Calculated properties

formula	system	method	remark	result
InGaZnO₄ quenched into the amorphous state at 3 K ps⁻¹	Ga atom (with a share of the trapped electrons; neighbours O at 1.94, 1.98, 2.07 and 2.25 Å; nearest metal Zn at 2.53 Å; 1.91 Å from the defect) at an O vacancy holding one H (charge -1; as H on metal; the missing O was bonded to 1 In, 1 Ga and 2 Zn; nearest metals Zn at 1.3 Å, Ga at 1.9 Å, Zn at 1.9 Å, In at 2.6 Å and Ga at 3.2 Å)	r2SCAN ΔSCF	not checked against measurements; a learned potential made the glass; it may ionize in a larger cell; metals trap two of the electrons, and in HSE06 such forms are almost never as stable as charge +1; without the cell's charged background, about 0.2 eV higher per unit of positive charge	ΔBE(Ga 2p) relative to the Ga mean in the defect-free film -0.56 eV
cubic gallium arsenide	rhodium at an interstitial site (Rhᵢ), charge -1, atom: Ga with 4 As at 2.45 to 2.56 Å and 1 Rh at 2.47 Å, 2.5 Å from the defect	r2SCAN ΔSCF	such values missed their lab check, which had only other elements; one k-point can split like atoms by about 0.3 eV	binding-energy shift of the Ga 2p photoemission peak from its position in the defect-free material -0.64 eV; Ga 2p BE shift due to initial-state effects, relative to the perfect lattice -0.56 eV; ΔEB(Ga 2p) due to final-state effects (vs. the pristine host) -0.08 eV
amorphous Ga₂O₃ (a-Ga₂O₃)	Ga atom (neighbours O at 1.87, 1.92, 1.94 and 2.09 Å; H at 1.78 Å; nearest metal Ga at 2.91 Å; 1.78 Å from the defect) at an O vacancy holding one H (charge +1; as H on metal; the missing O was bonded to 3 Ga; nearest metals Ga at 1.8 Å, Ga at 2.2 Å, Ga at 2.3 Å, Ga at 3.1 Å and Ga at 3.6 Å)	LAK ΔSCF on r2SCAN geometries	not checked against measurements; a learned potential made the glass; without the cell's charged background, about 0.2 eV higher per unit of positive charge	ΔBE(Ga 2p) relative to the Ga mean in the defect-free film 0.37 eV
GaN(0001)–Al₂O₃ interface structure	Ga atom (bonded to 4 N at 1.85 to 1.98 Å; 3.1 Å from the defect's centre; 4.2 Å into the GaN from the interface at the N face (000-1) of GaN) at a Ga vacancy (charge -2; spin moment 1 μB; 4.2 Å into the GaN from the interface at the N face (000-1) of GaN) in a stack	r2SCAN ΔSCF on HSE06 geometries	atoms' shifts narrowly missed their lab check; one small model of the interface; the glass has partly ordered; the mean of any spin-split line	ΔEB(Ga 2p) relative to the same atom in the defect-free system -1.09 eV
amorphous In-Ga oxide (In:Ga = 1:2)	Ga atom (neighbours O at 1.82, 1.95, 2.05 and 2.18 Å; H at 1.54 Å; nearest metal Ga at 2.74 Å; 1.54 Å from the defect) at an O vacancy holding one H (charge -1; as H on metal; the missing O was bonded to 1 In and 2 Ga; nearest metals Ga at 1.5 Å, In at 1.6 Å, Ga at 2.3 Å, Ga at 3.3 Å and In at 3.4 Å)	LAK ΔSCF on r2SCAN geometries	not checked against measurements; a learned potential made the glass; metals trap two of the electrons, and in HSE06 such forms are almost never as stable as charge +1; without the cell's charged background, about 0.2 eV higher per unit of positive charge	ΔBE(Ga 2p) relative to the Ga mean in the defect-free film 0.14 eV
In-Ga-Zn oxide (amorphous, 1:2:1 metal atomic ratio)	Ga atom (neighbours O at 1.90, 1.92, 2.06 and 2.12 Å; H at 1.60 Å; nearest metal Zn at 2.86 Å; 1.6 Å from the defect) at interstitial H (charge -1; as H on metal; nearest metals Ga at 1.6 Å, In at 2.1 Å, Zn at 2.9 Å, Zn at 3.4 Å and Zn at 3.4 Å)	r2SCAN ΔSCF	not checked against measurements; a learned potential made the glass; usually not the lowest form at this charge; includes a lasting rearrangement of the glass; without the cell's charged background, about 0.2 eV higher per unit of positive charge	ΔBE(Ga 2p) relative to the Ga mean in the defect-free film 0.08 eV
Ga-Zn-O in the amorphous phase (Ga:Zn at. ratio 1:5)	Ga atom (with a share of the trapped electrons; neighbours O at 1.83, 1.94 and 1.94 Å; nearest metal Ga at 2.41 Å; 3.44 Å from the defect) at interstitial H (charge -1; as a hydroxyl; nearest metals Ga at 2.3 Å, Zn at 2.6 Å, Zn at 2.7 Å, Ga at 2.7 Å and Ga at 3.4 Å)	r2SCAN ΔSCF	not checked against measurements; a learned potential made the glass; metals trap two of the electrons, and in HSE06 such forms are almost never as stable as charge +1; without the cell's charged background, about 0.2 eV higher per unit of positive charge	ΔBE(Ga 2p) relative to the Ga mean in the defect-free film -0.46 eV
In-Ga-O in the amorphous phase (In:Ga at. ratio 2:1)	Ga atom (with a share of the trapped electrons; neighbours O at 1.90, 1.91 and 1.92 Å; nearest metal Ga at 2.55 Å; 1.57 Å from the defect) at an O vacancy (charge 0; the missing O was bonded to 2 In and 2 Ga; nearest metals Ga at 1.6 Å, Ga at 1.7 Å, In at 2.6 Å, In at 2.8 Å and Ga at 3.4 Å)	LAK ΔSCF on r2SCAN geometries	not checked against measurements; a learned potential made the glass; includes a lasting rearrangement of the glass	ΔBE(Ga 2p) relative to the Ga mean in the defect-free film 0.05 eV
In-Ga-Zn oxide (amorphous, 2:1:2 metal atomic ratio)	Ga atom (neighbours O at 1.82, 1.83 and 1.86 Å; H at 1.63 Å; nearest metal Zn at 2.96 Å; 1.63 Å from the defect) at an O vacancy holding two H (charge 0; as two H on metals; the missing O was bonded to 1 In, 1 Ga and 1 Zn; nearest metals Ga at 1.7 Å, Zn at 2.1 Å, In at 2.2 Å, Zn at 3.4 Å and Ga at 3.5 Å)	LAK ΔSCF on r2SCAN geometries	not checked against measurements; a learned potential made the glass	ΔBE(Ga 2p) relative to the Ga mean in the defect-free film 0.43 eV
In-Ga-Zn oxide (amorphous, 5:1:6 metal atomic ratio)	Ga atom (neighbours O at 1.82, 1.88, 1.90, 2.02 and 2.16 Å; nearest metal Zn at 2.91 Å), quenched, defect-free, sample ID 6	LAK ΔSCF on r2SCAN geometries	not checked against measurements; a learned potential made the glass	ΔBE(Ga 2p) relative to the Ga mean in the defect-free film 0.01 eV
Ga-Zn-O in the amorphous phase (Ga:Zn at. ratio 5:1)	Ga atom (neighbours O at 1.83, 1.85 and 1.86 Å; H at 1.56 Å; nearest metal Ga at 2.87 Å; 1.56 Å from the defect) at an O vacancy holding one H (charge +1; as H on metal; the missing O was bonded to 2 Ga and 1 Zn; nearest metals Ga at 1.6 Å, Zn at 2.3 Å, Ga at 2.8 Å, Ga at 2.8 Å and Ga at 3.2 Å)	HSE06 ΔSCF on r2SCAN geometries	not checked against measurements; a learned potential made the glass; without the cell's charged background, about 0.2 eV higher per unit of positive charge	ΔBE(Ga 2p) relative to the Ga mean in the defect-free film -0.21 eV
amorphous Al2O3 on amorphous InGa3Zn2O8	Ga atom (bonded to 4 O at 1.85 to 1.92 Å and 1 H at 1.95 Å; bonded to the added H; 1.0 Å into the amorphous InGa3Zn2O8 from the interface) at an O vacancy with added 2 H (charge +2; 0.1 Å into the amorphous Al2O3 from the interface) in a stack	HSE06 ΔSCF	atoms' shifts narrowly missed their lab check; one small model of the interface; includes a wider rearrangement of the stack	Ga 2p core-level shift with respect to the mean binding energy in the interior of a-InGa₃Zn₂O₈ without the defect 0.60 eV
amorphous In-Ga-Zn oxide (In:Ga:Zn = 1:4:1)	Ga atom (with a share of the trapped electrons; neighbours O at 1.88, 1.94 and 1.96 Å; nearest metal Ga at 2.59 Å; 1.41 Å from the defect) at an O vacancy (charge 0; the missing O was bonded to 3 Ga and 1 Zn; nearest metals Ga at 1.4 Å, Ga at 1.8 Å, Ga at 2.4 Å, Zn at 2.5 Å and Ga at 3.7 Å)	r2SCAN ΔSCF	not checked against measurements; a learned potential made the glass	ΔBE(Ga 2p) relative to the Ga mean in the defect-free film -0.74 eV